First-principles data

PBEsol gives a (001)-oriented Ag₆Au₂Mn surface [C2/m] (18.1 Å thick layer) (remark: doubtful) a mean density of states in a window of roughly ±0.2 eV centred on EF of 0.352 states/eV per atom. r2SCAN+rVV10 gives the (11-20) surface of NiAs-type CoSb [P63/mmc] (9.6 Å film) a calculated Eg of 0.00 eV. PBEsol predicts that a (101̄0)-oriented delta-Al₃Pd₂ surface (18.2 Å thick layer) has a surface energy σ of 1.99 J m⁻². PBEsol gives neutral antisite Pd on the Sb sublattice (site 3 of 3) in Pt₃PdSr₂Sb₄ [P4̄m2] (30 atoms per supercell) a mean density of states in a window of roughly ±0.4 eV centred on EF of 0.474 states/eV per atom. PET-OMAD-S (machine-learned potential) predicts that Nb₂TaSi₄Ge₂ [P1] has a compression modulus of 163 GPa. SevenNet-0 (machine-learned potential) gives a substitutional Zn impurity at the Ni site in NiRh₇ [Fm3̄m] (sublattice concentration 1/4) an energy of substitution of -0.72 eV. r²SCAN gives a (110)-oriented zinc-blende BP surface [F4̄3m] (14.4 Å thick layer) a valence band maximum below the vacuum level of 5.70 eV. HSE06 gives a (110)-oriented NiNb surface [P4/mmm] (3.8 Å thick layer) a mean density of states in a window of roughly ±0.2 eV centred on EF of 0.685 states/eV per atom. PET-OMat-S+D3(BJ) (machine-learned potential) predicts that a neutral H vacancy (site 1 of 3) in LiH₃NI [P2₁] (vs. pure elements, 24 atoms/cell) has a formation enthalpy of 2.66 eV. PBEsol gives the (11-20) surface of ULa2O6 [P-3m1] (5.9 Å film) a surface energy σ of 0.77 J m⁻². r2SCAN+rVV10 predicts that La substituting for Sr in Sr2TiRuO6 [Fm-3m] (1 in 8) (remark: doubtful: it includes the strain energy of another functional's geometry) has an energy of substitution of -1.77 eV. r2SCAN+rVV10 gives a substitutional As impurity at the S site in alpha-YSF (sublattice concentration 1/8) a M_tot per cell of 1 Bohr magnetons and a maximum spin magnetic moment on a single atom of 0.496 Bohr magnetons. HSE06 predicts that the (010) surface of SrMg5In2 [Immm] (8.7 Å film) has a work function Φ of 3.43 eV. HSE06@PBE predicts that a (100)-oriented SnLi₂O₃ surface [Cmc2₁] (15.1 Å thick layer) has an EA of 3.64 eV. PBEsol predicts that HfZr3Ta4Nb4 [Cm] has a calculated Eg of 0.00 eV. PET-OMat-S (machine-learned potential) gives a substitutional Si impurity at the P site in Mg₂BaP₂ [I4/mmm] (sublattice concentration 1/18) an energy of substitution of 2.29 eV. r²SCAN gives a (112̄0)-oriented ordered Zr₀.₅Ti₀.₅NbN₂ surface [P3m1] (4.5 Å thick layer) a surface energy σ of 2.59 J m⁻². r2SCAN+SOC gives a neutral Nb vacancy (next to 1 C and 5 N) in Nb₃Ti₅C₂N₆ [Pm] (32 atoms per supercell) a mean density of states in a window of roughly ±0.4 eV centred on EF of 0.356 states/eV per atom. mBEEF predicts that a neutral Ni vacancy (site 3 of 4) in Al₆CuNi₄Pt [P4mm] (24 atoms per supercell) has a mean density of states in a window of roughly ±0.4 eV centred on EF of 0.340 states/eV per atom. SevenNet-0 (machine-learned potential) gives a substitutional Pb impurity at the Ti site in TiSi₂ [P3₂12] (sublattice concentration 1/9) an energy of substitution of 4.81 eV. r²SCAN gives Zn₃Ca₂Sr [P4/mmm] a mean density of states in a window of roughly ±0.2 eV centred on EF of 0.685 states/eV per atom. HSE06 predicts that a neutral Ru vacancy (next to 8 Al) in Al₂CoRu [Pmm2] (24 atoms per supercell) has a mean density of states in a window of roughly ±0.4 eV centred on EF of 0.257 states/eV per atom. r²SCAN predicts that a substitutional La impurity at the Ca site in AlAu₂Ca [P6₃/mmc] (sublattice concentration 1/8) has a mean density of states in a window of roughly ±0.4 eV centred on EF of 0.400 states/eV per atom. r2SCAN0 gives a neutral Cu interstitial in CuN3C3H4Cl [P-1] (24-atom cell) (remark: doubtful) a calculated largest Eg near the Fermi energy of 2.296 eV. r2SCAN+rVV10 predicts that a (100)-oriented Ni₂Si surface [P4/nmm] (8.5 Å thick layer) has a work function Φ of 4.89 eV. In the lab, Ni2Si (Pnma) shows a work function of 4.94 eV. r²SCAN predicts that a (010)-oriented Al₂InSb₃ surface [Cc] (6.7 Å thick layer) has a valence band maximum below the vacuum level of 5.03 eV. r²SCAN gives LuLaO₃ [P3m1] a V/N of 14.6 Å^3/atom. PBEsol gives PtPd₃Te₆ [Cm] a mass per unit volume of 9.191 g/cc, a nearest-neighbor distance averaged over all atoms of 2.656 angstrom, a mean nearest-neighbour (NN) distance of platinum for a coordination number of 6 of 2.655 angstrom and a mean nearest-neighbour (NN) distance of palladium for a coordination number of 6 of 2.678 angstrom. PBEsol gives SnPd₈Sb₂ [C2/m] a lowest optical-branch frequency at the BZ center (negative for an imaginary mode) of 56.57 cm^-1. HSE06 gives ordered Ge₀.₆Si₀.₄ [Imm2] a calculated Eg of 0.93 eV. In experiments on Ge0.6Si0.4 (alloy, amorphous), the optical gap is 1.41 eV (film, hydrogenated alloy). LDA gives a (100)-oriented orthorhombic AlAgO₂ surface (13.4 Å thick layer) (remark: doubtful: it includes the strain energy of another functional's geometry) a surface energy σ of 1.55 J m⁻². PET-MAD-S 1.6 (machine-learned potential) predicts that a substitutional Pb impurity at the Ga site in GaPdRhTi [I4̄m2] (sublattice concentration 1/8) has an energy of substitution of 1.71 eV.